DFT results

DFT-LDA predicts that α-PbO2-type TiO2 with 1 Al and 1 Sb both substituting for Ti per 16 formula units (stress-free, lowest-energy arrangement identified) (remark: the same calculation in r2SCAN+rVV10 missed its lab check; these methods wrongly put other TiO2 phases below rutile; the α-PbO2-type cell's phonons weren't tested) has an energy relative to the rutile phase of -12.2 meV per formula unit.
r2SCAN meta-GGA gives an In atom (neighbours O at 2.07, 2.10, 2.11, 2.23 and 2.36 Å; nearest metal In at 3.10 Å; 1.95 Å from the defect) at an O vacancy (charge +2; the missing O was bonded to 2 In and 1 Zn; nearest metals In at 1.9 Å, Zn at 2.0 Å, In at 2.2 Å, In at 3.0 Å and In at 3.2 Å) in amorphous In-Zn oxide (In:Zn = 5:1) (remark: such values missed their lab check, which had only other elements; a learned potential made the glass; the structure isn't a minimum in HSE06; the sign means little, as η is near 1) a quadrupole coupling C_Q of ¹¹⁵In of 280 MHz and a field-gradient asymmetry η of 0.98.
HSE06-D3(BJ)//r²SCAN+rVV10 with a CCSD(T) cluster correction gives the etch step (*O)2SiF2 + F(g) → (*O)SiF3 + *O• (F• breaking the Si-O back bond, from the Si side) on amorphous SiO2 with 4.1 F per nm² (at a site where one Si atom starts bonded to F at 1.56, F at 1.58, O at 1.60, O at 1.61 Å, 1.45 nm² cell) (remark: this method missed its lab check on barriers; one patch of a glass that a learned potential made; one site of one small amorphous model; semilocal DFT tends to lower or remove radicals' barriers; the saddle covers only a later part of the step; the saddle covers only part of the step; the surface is metastable, as it has a lower form) a reverse barrier of 0.78 eV.
r2SCAN meta-GGA gives a Zn atom (bonded to 4 O; 2.65 Å from the defect) at an O vacancy (charge +2; the missing O was bonded to 4 Zn; nearest metals Zn at 2.4 Å, Zn at 2.5 Å, Zn at 2.5 Å, Zn at 2.6 Å and Zn at 2.8 Å) in amorphous In-Zn oxide (In:Zn = 1:3) (remark: such values missed their lab check; a learned potential made the glass) a quadrupole coupling C_Q of ⁶⁷Zn of 15.4 MHz and a field-gradient asymmetry η of 0.32.
transition-state theory on ωB97M(2)//PBE0-D3(BJ) gives the gas-phase reaction B(NEt2)3 → B(NHEt)(NEt2)2 + C2H4 (remark: not checked against measurements) a log10 of the high-pressure rate constant in s⁻¹ (200 °C) of -19.2, a log10 of the high-pressure rate constant in s⁻¹ (300 °C) of -13.4 and a log10 of the high-pressure rate constant in s⁻¹ (400 °C) of -9.3.
transition-state theory on r²SCAN+rVV10 gives the reaction [C5H7O2]* + MoO2Cl2 → Cl* + [C5H7O2]MoO2Cl* at a full inhibitor layer of acetylacetone (enol) (bound by Hacac → C5H7O2* + ½ H2; 2.7 per nm²) on W(110) (clean surface) (10 Pa gas pressure, 1.48 nm² cell) (remark: not checked against measurements; an unconfirmed saddle; the product can fall back, so it assumes a further step that takes 1 s; the top may be a constrained point on the way into the layer; with estimated vibrations) a log10 of the net rate per site in s⁻¹, ignoring competing reactions (250 °C) of -12.9, a log10 of the net rate per site in s⁻¹, ignoring competing reactions (400 °C) of -13.2 and a log10 of the net rate per site in s⁻¹, ignoring competing reactions (550 °C) of -13.3.
transition-state theory with Eckart tunneling on ωB97M-V//ωB97X-D3(BJ) gives the gas-phase silylation Ir(acac)(CO)2 + SiHCl3 → Ir(SiCl3)(CO)2 + Hacac (Hacac: acetylacetone (enol), acac: acetylacetonate) (remark: not checked against measurements) a log10 of the reaction probability per collision (100 °C, high-pressure limit) of -15.9, a log10 of the reaction probability per collision (200 °C, high-pressure limit) of -13.6, a log10 of the reaction probability per collision (300 °C, high-pressure limit) of -12.2 and a log10 of the reaction probability per collision (400 °C, high-pressure limit) of -11.1.
LC-ωPBE-D3(BJ)/SMD//B3LYP-D4 gives the aqueous cleavage of the Si-N bond of Si(OH)3-N(SiH3)2 (a cluster model of silicon nitride) by H2PO4⁻ (3 further explicit waters, etchant at 1 mol/L, associative path) (remark: this method missed its lab check; the change with temperature is unreliable; ωB97M-V's Si-N barriers are far below those from measured etch rates) a log10 of the Eyring rate per bond in s⁻¹ (80 °C, 1 mol/L of etchant) of 2.2 and a log10 of the Eyring rate per bond in s⁻¹ (160 °C, 1 mol/L of etchant) of 2.2.
ωB97M-V//ωB97X-D3(BJ) predicts that SnCl2(OH)2 → SnCl2(OH) + OH (gas phase) (remark: not checked against measurements) has a bond dissociation energy at 0 K of 3.64 eV.
r²SCAN+rVV10//rev-vdW-DF2 gives CH3CH2CH2CH3 adsorbed on the (131) surface of C54-phase TiSi2 with mixed Si/Ti termination (lattice parameters a < b < c) (remark: the same calculation in rev-vdW-DF2 missed its lab check) an adsorption energy (negative if bound) of -0.84 eV and a formation energy (against CH4(g) and H2(g)) of 1.37 eV.
PBEsol (partly with r²SCAN force constants) + T-matrix and Boltzmann transport predicts that interstitial C in cubic BAs (space group F-43m) (charge +1, 1 unpaired electron, no free-carrier scattering, 1e20 defects/cm³) (remark: the same calculation in r2SCAN missed its lab check on dopants that give free carriers; leaves out scattering by the defect's spin or reorientation; from a small supercell, whose images affect the defect strongly) has a lattice thermal conductivity at 300 K (free paths limited by boundaries to 20 nm) of 18.4 W/(m K), a lattice thermal conductivity at 300 K (free paths limited by boundaries to 100 nm) of 48.3 W/(m K) and a lattice thermal conductivity at 300 K (free paths limited by boundaries to 1000 nm) of 89.6 W/(m K).
r²SCAN with half a core hole predicts that an O atom (neighbours Ga at 1.92 Å (which has 5 O), Ga at 1.96 Å (3 O), Ga at 2.03 Å (5 O), Ga at 2.10 Å (5 O); 3.53 Å from the defect) at an O vacancy (charge 0; the missing O was bonded to 3 Ga; nearest metals Ga at 1.2 Å, Ga at 1.9 Å, Ga at 2.5 Å, Ga at 3.3 Å and Ga at 3.4 Å) in a-Ga2O3 (remark: such values missed their lab check; a learned potential made the glass; includes a lasting rearrangement of the glass) has a shift of the onset of the O K-edge absorption (relative to the same atom without the defect) of 0.41 eV and a shift of the centroid of the O K-edge absorption (relative to the same atom without the defect) of 0.16 eV.
HSE06 on r²SCAN+rVV10 geometries predicts that tetragonal (P42/nmc) ZrO2 with Al on 6.25% of the cation sites, Y on 6.25% of the cation sites and compensating vacancies on 3.12% of the O sites (stress-free, one quasi-random Zr28Al2Y2O62 cell) (remark: not checked against measurements; a more distorted form of the stress-free polar phase is lower) has a highest filled level relative to the polar Pca21 phase's (aligned at the anions) of -0.07 eV and a lowest empty level relative to the polar Pca21 phase's (aligned at the anions) of 0.53 eV.
ωB97M-V/C-PCM//B3LYP-D4 gives the aqueous cleavage of the Si-N bond of Si(NH2)3-NH2 (a cluster model of silicon nitride) by water (3 further explicit waters, in pure water, associative path) (remark: this method missed its lab check; ωB97M-V's Si-N barriers are far below those from measured etch rates) a Gibbs energy barrier at 25 °C (largest rise from the reactants or any minimum reached first) of 78.3 kJ/mol and a log10 of the Eyring rate per bond in s⁻¹ (25 °C, in pure water) of -0.9.
PBEsol + Boltzmann transport with a constant mean free path predicts that BaSn3 (space group P63/mmc, no. 194) (r2SCAN-optimized geometry) (remark: the same calculation in r2SCAN missed its lab check; so anisotropic that a polycrystal's value can lie far from the mean) has an ordinary weak-field Hall coefficient at 295 K (negative if electron-like) (field along a) of -1.27 ×10⁻¹⁰ m³/C, an ordinary weak-field Hall coefficient at 295 K (negative if electron-like) (field along c) of -10.5 ×10⁻¹⁰ m³/C and an ordinary weak-field Hall coefficient at 295 K (negative if electron-like) (averaged over directions) of -4.36 ×10⁻¹⁰ m³/C.
PBEsol ΔSCF on r²SCAN+rVV10 geometries predicts that a surface O atom (bonded to 3 In; 0.8 Å below the surface's top heavy atom; one of 9 alike) of In2O3(111) (bixbyite, hydroxylated, bridging OH: 3.4 nm⁻²) has a core-level O 1s binding energy (from the vacuum level, calibrated to one measured line) of 533.86 eV and a core-level O 1s binding-energy shift (relative to the substrate's own line) of -0.19 eV.
r²SCAN + Landauer transport predicts that hydrogen at a coherent Σ3 (111)[1-10] twin boundary in face-centered cubic rhodium (interstitial dopant, areal concentration 5.33×10¹⁸ m⁻²) (remark: this method missed its lab check on pure metals' clean boundaries; the solute hardly binds there; the solute's site lies off the boundary plane; may not be converged) has a specific resistance added to the clean boundary's of 0.0241 fΩ m², a specific resistance of 0.0977 fΩ m², a mean electron reflection probability of 17.8 % and a Landauer conductance per area of 1.821 ×10¹⁵ S/m².
RPBE//rev-vdW-DF2 gives CH2C(O)CC(C)O* + O* -> CHC(O)CC(C)O* + OH* on Mo (321) (remark: not checked against measurements) a reaction energy (each species adsorbed separately) of 0.04 eV.
HSE06 + Boltzmann transport with a constant mean free path predicts that Ca5Au2 (space group C2/c) (r2SCAN structure, axes b < c < a) (remark: the same calculation in r2SCAN missed its lab check; the mean Hall coefficient's sign depends on the scattering that is assumed) has an ordinary weak-field Hall coefficient at 295 K (negative if electron-like) (averaged over directions) of -1.57 ×10⁻¹⁰ m³/C.
r2SCAN meta-GGA predicts that an In atom (with a share of the trapped electrons; neighbours O at 2.16, 2.16, 2.16 and 2.25 Å; nearest metal Zn at 2.87 Å; 1.77 Å from the defect) at an O vacancy (charge 0; the missing O was bonded to 2 In and 2 Zn; nearest metals Zn at 1.7 Å, In at 1.8 Å, In at 2.1 Å, Zn at 2.9 Å and Zn at 3.5 Å) in amorphous indium zinc oxide with an atomic In:Zn ratio of 1:2 (remark: such values missed their lab check, which had only other elements; a learned potential made the glass; it may ionize in a larger cell) has a quadrupole coupling C_Q of ¹¹⁵In of 158 MHz and a field-gradient asymmetry η of 0.34.
r2SCAN meta-GGA gives an Li atom dissolved interstitially in amorphous InGaZnO4 (q = +1, mean over supercells) (remark: not checked against measurements; a learned potential made the glass) a barrier to migrate 10 Å from its lowest site of 1.53 eV.
RPBE ΔSCF on r²SCAN+rVV10 geometries predicts that a C atom (bonded to H and 2 C, and to 3 Ru of the surface; one of 2 alike) of intact adsorbed MgCp2 on bare Ru(0001) slab (adsorption density 0.99 nm⁻²) (remark: its lab check passed, but had no case like this; partly dissociated, with a bond stretched by over 18%) has a core-level C 1s binding energy (from the Fermi level, calibrated to one measured line) of 284.93 eV.
ωB97M-V gives the gas-phase reaction SnCl2 + H2O → SnCl(OH) + HCl a magnitude of the transition state's imaginary frequency of 97 cm-1, a O-H distance in the transition state (breaking bond) of 1.648 Å, a Sn-Cl distance in the transition state (breaking bond) of 3.002 Å, a Cl-H distance in the transition state (forming bond) of 1.345 Å and a Sn-O distance in the transition state (forming bond) of 2.039 Å.
HSE06 ΔSCF on r²SCAN geometries predicts that an O atom (neighbours Ga at 1.84 Å (which has 4 O), Zn at 1.94 Å (4 O), In at 2.06 Å (5 O); 2.64 Å from the defect) at an O vacancy holding one H (charge +1; as H on metal; the missing O was bonded to 1 In and 3 Zn; nearest metals Zn at 1.9 Å, Zn at 1.9 Å, Zn at 2.3 Å, In at 2.4 Å and Ga at 3.6 Å) in amorphous InGaZnO4 cooled from the melt at 270 K/ps (remark: not checked against measurements; a learned potential made the glass; without the cell's charged background, about 0.2 eV higher per unit of positive charge) has a core-level O 1s binding-energy shift (relative to its element's mean in the defect-free film) of 0.62 eV.
DFT (PBEsol) gives diffusion of the As_P-V_P complex in InP (path: the lowest for long-range travel, charge +1) a migration barrier of 2.13 eV.
LAK + defect scattering theory gives Pd on Ni's site in NiAl (space group Pm-3m) (remark: not checked against measurements; may not be converged with the cell's size) a residual resistivity in the dilute limit of 0.305 μΩ cm per at.%.
PBE0-D3(BJ)//ωB97X-D3(BJ) gives dissociative electron ionisation of an isolated MoSF4 molecule into MoSF3⁺, atomic fluorine and 2 outgoing electrons (remark: not checked against measurements) a thermochemical threshold energy at 0 K of 12.89 eV.
r2SCAN meta-GGA gives an O atom (bonded to 2 In and 1 Ga at 1.81 to 2.17 Å) in amorphous In-Ga-Zn-O (In:Ga:Zn = 3:1:1) (no defects, quench #4) (remark: such values missed their lab check; a learned potential made the glass; the sign means little, as η is near 1) a quadrupole coupling C_Q of ¹⁷O of 3.88 MHz and a field-gradient asymmetry η of 0.90.
r²SCAN+rVV10 predicts that the reaction Mo(CO)6 → MoC6O6(NH2)* (in which the surface's Si-N bond parts, with what it took from the surface in brackets) on NH2/NH-terminated amorphous Si3N4 (4.3 NH2/nm², 4.3 NH/nm²) (in-plane cell area 1.16 nm²) (remark: this method missed its lab check on barriers; its edge-sharing tetrahedra may be unusually reactive; one patch of a glass that a learned potential made; the slab has a lower form) has an activation barrier (from the adsorbed state) of 1.55 eV and a transition-state energy (relative to the separated reactants) of 1.00 eV.
scalar-relativistic Hartree-Fock predicts that a pair of neutral Os and Pb atoms in vacuum (lowest electronic state found, relative to the separated-atom limit) (remark: not checked against measurements; lacks spin-orbit coupling, which matters here) has an interaction energy (1.2 Å apart) of 157.0 eV, an interaction energy (1.3 Å apart) of 104.6 eV, an interaction energy (1.4 Å apart) of 70.28 eV, an interaction energy (1.5 Å apart) of 47.68 eV, an interaction energy (1.6 Å apart) of 31.90 eV and an interaction energy (1.8 Å apart) of 14.08 eV.
ωB97X-D3(BJ) gives gaseous Pt(O2CH)⁻ (singlet, rearranged, anion of: (formato)platinum) a zero-point energy of 0.619 eV, a lowest harmonic wavenumber of 128 cm-1 and a highest harmonic wavenumber of 2966 cm-1.
B3LYP-D4/C-PCM predicts that the third transition state in the aqueous cleavage of the Si-O bond of Si(NH2)3-OSiH3 (a cluster model of silicon oxynitride) by H3PO4 (3 further explicit waters, etchant at 1 mol/L, associative path; at this point: Si-O breaks) has a Si-O distance (bond to the leaving group) of 2.440 Å and a magnitude of the imaginary frequency of 89 cm-1.